Simulation summary

Nb6IrSi (311) (space group F4_132, No. 210) / r2SCAN / surface energy σ 2.5 J/m²
ZrCu (101) (space group P4/nmm, No. 129) / r2SCAN / surface energy σ 2.0 J/m²
Zr6S (110) (space group F222, No. 22) / r2SCAN / surface energy σ 1.6 J/m²
double perovskite Ba2NiWO6 (111) / r2SCAN+U / surface energy σ 1.1 J/m²